## Bi$_{2}$ScS$_{4}$Cl [C2/m]
r2SCAN results
calculated density: 5.471 g/cm³
average nearest-neighbor distance: 2.677 Å
a: 12.48 Å
b lattice parameter: 3.859 Å
lattice parameter c: 8.861 Å
β angle of the conventional unit cell: 117.0 deg